DFT results

Task: estimate the PET-OMAD-S (machine-learned potential) result for SrTl2P2 [P63/mmc].
Answer: shear modulus (Hill average) 26.15 GPa, Young's modulus (Hill average) 65.73 GPa, elastic constant C11 84.74 GPa, elastic constant C12 26.25 GPa, elastic constant C13 25.57 GPa and elastic constant C33 81.05 GPa

Task: estimate the r2SCAN result for tetragonal intermetallic HfGa2Al [I4/mmm, tetragonal].
Answer: density of states within about 0.2 eV of the Fermi level 0.267 states/eV per atom, mean Fermi velocity 7.644 10⁵ m/s, Drude plasma energy (mean over directions) 5.291 eV, Drude plasma energy (in the basal plane) 5.366 eV, Drude plasma energy (along c) 5.140 eV and resistivity times mean free path, ρλ (mean over directions) 15.16 10⁻¹⁶ Ω m²

Task: estimate the optB86b-vdW result for C54 TiGe2 [Fddd] (-1% biaxial strain in the (001) plane).
Answer: density of states within about 0.2 eV of the Fermi level 0.373 states/eV per atom, energy relative to the unstrained cell 2.312 meV/atom and mean in-plane stress, positive in tension -2.256 GPa

Task: estimate the PBEsol result for cubic yttrium magnesium platinum antimonide (YMg3Pt4Sb4) [P-43m, cubic].
Answer: elastic Debye temperature 246.4 K

Task: estimate the PBEsol result for trigonal InAl2NAs2 [P3m1, trigonal] (ε_biax = +3% in the (0001) plane).
Answer: calculated band gap 0.00 eV

Task: estimate the OFR2 result for MgAgInSi [Cm].
Answer: density of states within about 0.2 eV of the Fermi level 0.292 states/eV per atom and mean Fermi velocity 6.057 10⁵ m/s

Q: What does HSE06 give for tetragonal magnesium lanthanum thallium nitride (MgLa2TlN) [P4/mmm, tetragonal]?
A: The volume is 23.9 Å³/atom.

Task: estimate the PBEsol result for LiNbO3-type ZnSnO3 [R3c] (+0.75% uniaxial strain along [0001]).
Answer: volume 11.3 Å³/atom

Q: What does HSE06 give for tetragonal silver chromium bismuth bromide (AgCr2BiBr8) [I422, tetragonal] (remark: not the ground state; without LO-TO splitting)?
A: The highest zone-center phonon is 244 cm-1.

Q: What does PET-MAD-S 1.6 (machine-learned potential) give for hexagonal Ti6SiSn2 [P-62m, hexagonal] (remark: without LO-TO splitting)?
A: The highest zone-center phonon is 452 cm-1.

Task: estimate the PBEsol result for MgZnSe2 [R-3m] (+2% biaxial strain in the (0001) plane).
Answer: calculated band gap 0.23 eV

Task: estimate the HSE06 result for Mo2W3C5 [Amm2] (on the lattice of Ta2W3C5).
Answer: density of states within about 0.2 eV of the Fermi level 0.124 states/eV per atom

Task: estimate the PBEsol result for HfRh4Zn2Si [P4/mmm].
Answer: density of states within about 0.2 eV of the Fermi level 0.215 states/eV per atom, shear modulus (Hill average) 86.48 GPa, Young's modulus (Hill average) 229.3 GPa, elastic constant C11 331.0 GPa, elastic constant C12 140.1 GPa and elastic constant C13 188.6 GPa

Q: What does r2SCAN give for CaRhNiPb2 [I-4m2]?
A: The density is 9.129 g/cm³, the mean distance to the nearest neighbour is 2.778 Å, the lattice constant a is 4.272 Å, the lattice constant c is 12.28 Å and the mean distance from the Pb site to its 5 nearest neighbours is 2.718 Å.

Task: estimate the rVV10 result for rhombohedral Hf2PS2 [R-3m, rhombohedral].
Answer: density of states within about 0.2 eV of the Fermi level 0.336 states/eV per atom, shear modulus (Hill average) 31.20 GPa, Young's modulus (Hill average) 78.39 GPa, elastic constant C11 158.2 GPa, elastic constant C12 40.30 GPa and elastic constant C13 20.05 GPa

Task: estimate the HSE06 result for AlRh [I41/amd].
Answer: density of states within about 0.2 eV of the Fermi level 0.666 states/eV per atom and mean Fermi velocity 4.902 10⁵ m/s

Q: What does LDA give for orthorhombic intermetallic AgCu2Al [Ama2, orthorhombic]?
A: The density of states within about 0.2 eV of the Fermi level is 0.307 states/eV per atom.

Task: estimate the LDA result for monoclinic LaCN2Br [P21/m, monoclinic].
Answer: calculated smallest direct gap 3.588 eV

Q: What does r2SCAN give for In2GaNSb2 [P3m1] (-1.5% biaxial strain in the (11-20) plane) (remark: doubtful)?
A: The electron-phonon coupling constant λ is 0.406 and the electrons' mean free path at 300 K is 5.237 nm.

Q: What does HSE06 give for rhombohedral Ca4N2ClI [R-3m, rhombohedral] (ε_biax = +1.2% in the (11-20) plane)?
A: The lattice constant a is 3.757 Å, the lattice constant c is 42.17 Å, the density is 3.419 g/cm³, the mean distance to the nearest neighbour is 2.637 Å, the shortest distance from Cl to its first shell of neighbours is 3.005 Å and the longest distance from Cl to its first shell of neighbours is 3.021 Å.

Q: What does SG4 give for monoclinic intermetallic W5Mo3 [Pm, monoclinic] (remark: doubtful: it includes the strain energy of another functional's geometry)?
A: The formation energy is 0.10 eV/atom.

Q: What does HSE06 give for tetragonal intermetallic LuTiGa [P4/nmm, tetragonal]?
A: The volume is 20.8 Å³/atom.

Q: What does PBEsol give for cubic copper nitride (+2.4% equibiaxial strain in (110), other strain components zero)?
A: The lowest optical phonon at the zone centre (negative if imaginary) is 82.30 cm⁻¹.

Q: What does BEEF-vdW give for triclinic Li2InAlSeS3 [P1, triclinic] (ε_biax = -0.8% in the (001) plane)?
A: The calculated smallest direct gap is 2.632 eV.

Task: estimate the PBEsol result for trigonal strontium silver magnesium phosphide (Sr3Ag2Mg2P4) [P-3m1, trigonal] (remark: without LO-TO splitting).
Answer: highest zone-center phonon 332 cm-1

Q: What does HSE06 give for tetragonal Mg4Cu4As3P [I4mm, tetragonal]?
A: The calculated band gap is 0.27 eV.

Task: estimate the MACE-MPA-0 (machine-learned potential) result for rhombohedral YAlCO [R-3m, rhombohedral].
Answer: formation energy -1.70 eV/atom

Task: estimate the PBEsol result for hexagonal RbAlPH [P63mc, hexagonal] (+3% equibiaxial strain in (0001), other strain components zero).
Answer: calculated smallest direct gap 2.285 eV

Q: What does SevenNet-l3i5 (machine-learned potential) give for monoclinic intermetallic TaTi2Mo3Al2 [C2, monoclinic]?
A: The volume is 15.9 Å³/atom.

Q: What does HSE06 give for Ga5Al3Sb4As4 [Amm2] (+1.5% uniaxial strain along [100])?
A: The calculated smallest direct gap is 0.843 eV.

Task: estimate the PBEsol result for orthorhombic TlPS3 [Immm, orthorhombic].
Answer: elastic Debye temperature 173.8 K

Q: What does PET-OMat-S (machine-learned potential) give for beta-zinc molybdate (-4.5% equibiaxial strain in (100), other strain components zero)?
A: The lowest optical phonon at the zone centre (negative if imaginary) is 119.4 cm⁻¹.